Simulation summary

Within CCSD(T)//ωB97X-D3(BJ), the NbCl⁺ + Cl + 2e⁻ channel in electron ionization of gaseous NbCl₂ (remark: not checked against measurements) is found to have a thermochemical threshold energy at 0 K of 12.26 eV.
An O atom (bonded to 2 In, 1 Ga and 1 Zn; 3.45 Å from the defect) at an O vacancy (charge 0; the missing O was bonded to 2 In, 1 Ga and 1 Zn; nearest metals Ga at 1.6 Å, In at 1.9 Å, Zn at 2.0 Å, In at 2.3 Å and In at 3.6 Å) in amorphous phase of InGaZnO₄ (270 K/ps quench) was studied in DFT (r2SCAN) (remark: not checked against measurements; a learned potential made the glass; with the core hole its sign may differ), where its initial-state O 1s binding-energy shift (relative to its element's mean in the defect-free film) equals 0.00 eV and its initial-state O 1s binding-energy shift (relative to the same atom without the defect) equals 0.08 eV.
Within DFT (PBEsol), the band of the O-H stretch of OH bonded to three La (8 modes per cell) on hydroxylated hexagonal La₂O₃(0001) surface with 10.0 OH/nm² (1.2 nm² supercell) (remark: not checked against measurements; one of several forms of this termination; rough, from few k-points) is found to have an infrared intensity (per cell, summed over both in-plane directions) of 470 km/mol.
Within RPBE//rev-vdW-DF2, Hf(NH₂)I₄ adsorbed on the Hf/N-terminated HfN(100) surface (remark: the same calculation in rev-vdW-DF2 missed its lab check; the program warned about an electronic state) is found to have a formation energy (against Hf(s), HI(g), NH3(g) and H2(g)) of -8.52 eV.
Within DFT (r2SCAN), manganese-doped Hf₀.₅Zr₀.₅O₂ in the polar Pca2_1 phase, Mn on 9.38% of cation sites with compensating V_O on 4.69% of O sites (fully relaxed (zero stress), one Zr₁₅Hf₁₄Mn₃O₆₁ SQS realization, single ferroelectric domain, Voigt axes 1 ∥ long lattice vector and 3 ∥ P counted from fluorite) (remark: not checked against measurements) is found to have an elastic constant C11 of 317 GPa, an elastic constant C22 of 358 GPa, an elastic constant C33 of 358 GPa, an elastic constant C23 of 122 GPa, an elastic constant C13 of 104 GPa and an elastic constant C12 of 130 GPa.
Within scalar-relativistic r²SCAN, a two-atom system of uncharged Ga and Y in free space (most stable electronic state found) is found to have an energy of the next electron configuration found above the lowest (1.2 Å apart) of 0.73 eV, an energy of the next electron configuration found above the lowest (1.3 Å apart) of 0.83 eV, an energy of the next electron configuration found above the lowest (1.4 Å apart) of 0.80 eV, an energy of the next electron configuration found above the lowest (1.5 Å apart) of 0.68 eV, an energy of the next electron configuration found above the lowest (1.6 Å apart) of 0.51 eV and an energy of the next electron configuration found above the lowest (1.8 Å apart) of 0.09 eV.
Within rev-vdW-DF2//r²SCAN+rVV10, the etch step (*Si)SiCl3 + HCl(g) → *SiH + SiCl4(g) (HCl breaking the last Si-Si back bond; once the site has reacted with 2 HCl) on H-terminated Si(100)-(2×1), one H per dimer atom (surface unit cell of 1.18 nm²) (remark: not checked against measurements; other bonds change too) is found to have a reaction energy (from the separated reactants to the separated products) of -0.83 eV and a reaction energy (from the separated reactants to the adsorbed products, before desorption) of 0.34 eV.
Within HSE06 ΔSCF on r²SCAN+rVV10 geometries, a C atom (bonded to 3 H and C) of gaseous ethyldimethylamine (NEtMe2) (isolated, in vacuum) is found to have a core-level C 1s binding energy (from the vacuum level, calibrated to one measured line) of 290.51 eV and a core-level C 1s binding-energy shift (relative to C bonded to 4 H in gaseous CH4) of -0.33 eV.
Within ωB97X-D3(BJ), the gas-phase reaction Hf(CH3O)(MeCp)2(CH3) + Si(NH2)4 → Hf(NHSi(NH2)3)(MeCp)2(CH3) + CH3OH (second reactant: a molecular model of an amino group; surface modeled: silicon nitride) is found to have a Hf-O distance (reacting bond in the first reactant) of 1.95 Å, a Hf-O Mayer bond order (reacting bond in the first reactant) of 1.03, a Hirshfeld charge on the Hf in the first reactant of 0.56 e, a H-N distance (reacting bond in the second reactant) of 1.01 Å and a H-N Mayer bond order (reacting bond in the second reactant) of 0.95.
A Pdᵢ center in monoclinic zirconia [P2₁/c] (at the global minimum of its migration energy profile) was studied in DFT (PBEsol) (remark: not checked against measurements), where its lowest principal value of the elastic dipole (positive if it expands the crystal) (charge 0) equals 7.6 eV, its middle principal value of the elastic dipole (positive if it expands the crystal) (charge 0) equals 10.9 eV and its highest principal value of the elastic dipole (positive if it expands the crystal) (charge 0) equals 15.9 eV.
Within PBE0-D3(BJ) on r²SCAN+rVV10 geometries, one Ar atom in amorphous carbon hydrogenated to 36 at.% H (model composition C₉₆H₅₄) (at the bottleneck of a single glass model, 24-ring of C atoms, centered 1.72 Å from the nearest atom of the undeformed glass, closest gas–glass pair Ar–H at 2.09 Å) (remark: not checked against measurements; the glass is a bond-switching model) is found to have a barrier to permeation (highest point of the easiest path through the glass, relative to the free gas) of 1.54 eV and a barrier to diffusion (highest point of the easiest path through the glass, relative to the lowest site) of 1.75 eV.
Within ωB97X-D3(BJ), gaseous SiBr2⁺ (doublet, cation of: dibromosilylene) is found to have a harmonic wavenumber (mode 1 of 3 in ascending order) of 124 cm-1, a harmonic wavenumber (mode 2 of 3 in ascending order) of 416 cm-1 and a harmonic wavenumber (mode 3 of 3 in ascending order) of 590 cm-1.